* LaCrGe3 (space group P6_3/mmc, #194), ε_biax = +3% in the (11-20) plane: DFT (PBE) strain normal to the (11-20) plane -1.452 %
* Hf4C3N (space group R-3m, #166), ε_biax = +1.2% in the (11-20) plane: DFT (PBEsol) strain normal to the (11-20) plane -0.574 %
* YScInN3 (space group P3m1, #156), ε_biax = -2.4% in the (11-20) plane: DFT (PBEsol) strain normal to the (11-20) plane 1.550 %
* In3GaAl2Sb6 (space group P3m1, #156), ε_biax = -0.5% in the (11-20) plane: DFT (PBEsol) strain normal to the (11-20) plane 0.419 %
* InScZnO4 (space group R3m), +1.6% biaxial strain in the (11-20) plane: DFT (PBEsol) strain normal to the (11-20) plane -1.540 %
* ScYAl2O6 (space group P-3m1), +0.8% biaxial strain in the (11-20) plane: DFT (PBEsol) strain normal to the (11-20) plane -0.761 %
* In2BSb3 (space group P-3m1, #164), ε_biax = +1% in the (11-20) plane: DFT (r2SCAN) strain normal to the (11-20) plane -0.664 %
* La2Ni2I (space group P-6m2, #187), ε_biax = -2.25% in the (11-20) plane: DFT (PBEsol) strain normal to the (11-20) plane 2.849 %